DFT results

r²SCAN+rVV10 gives AgFeSe2 in P-4m2 an energy separation to the next band at the valence band maximum of 0.65 eV, a smallest splitting between the lowest and next conduction bands near the conduction band minimum of 0.04 eV and a smallest separation ΔE$_{min}$ to the next band for near-edge hole states of 0.64 eV.

r2SCAN predicts that orthorhombic YNiGa$_4$ in Cmcm, no. 63 has a ΔH$_f$ of -0.56 eV/atom.

G0W0 with the Wannier-Mott model (from r²SCAN) gives rhombohedral YGaS$_2$ in R3m, no. 160 a lowest G₀W₀-BSE excitation energy at Q = 0 of 3.08 eV.

r2SCAN gives SrBAsO5 in P3121 a frequency of the highest optical mode at q = 0 neglecting LO–TO splitting of 1159 cm-1.

a calculation of effective masses (r²SCAN on HSE06's structure, without spin-orbit coupling) gives tetragonal NaBeAs in P4/nmm, no. 129 a minimum eigenvalue of the hole effective-mass tensor of 0.25 m_e, a largest principal effective mass of holes of 3.85 m_e, an energy separation to the next band at the valence band maximum of 0.00 eV, a smallest splitting between the lowest and next conduction bands near the conduction band minimum of 0.22 eV, a smallest separation ΔE$_{min}$ to the next band for near-edge hole states of 0.00 eV and an average effective mass of the heavier carrier (r2SCAN) of 0.46 m_e.

linear response in PBEsol predicts that NaGa2 in Imma has an electron-phonon coupling constant of 0.82.

r²SCAN, with a core hole gives hexagonal Cu$_3$Ta$_7$O$_{19}$ in P6$_3$/m, no. 176 (element: O) a site-averaged oxygen 1s XPS binding energy calculated with a core hole of 529.86 eV and a span of 1s XPS binding energies over all oxygen sites of 0.55 eV.

r2SCAN predicts that PaRuB2 in Pnma has an atomic volume of 12.6 Å3/atom.

isotropic Eliashberg theory in r²SCAN gives cubic Li$_2$HgPb in Fm$\bar{3}$m, no. 225 a T$_c$ (iso. Eliashberg, r2SCAN) of 3.7 K.

r2SCAN predicts that trigonal ScRh$_3$Ir$_2$ in P$\bar{3}$m1, no. 164 has a hyperbolic window width ΔE of 0.00 eV, a chroma of 8, a L* of 88, an a* of -2, a b* value of 8 and a plasma energy (minimum over polarisation directions) of 4.73 eV.

r²SCAN+rVV10 gives Na2LiI5 in C2/m a crystal density of 4.08 g/cm^3, a formation energy with respect to competing phases of 31 meV per atom and an E$_{coh}$ of 2.44 eV/atom.

r2SCAN gives orthorhombic LiLuO$_2$ in Pnma, no. 62 a high-frequency dielectric constant of 3.60, a minimum optical vibrational frequency of 58 cm-1, a highest zone-centre vibrational frequency including the LO shift of 708 cm-1 and a frequency of Li vibrating in phase with its periodic images of 438 cm-1.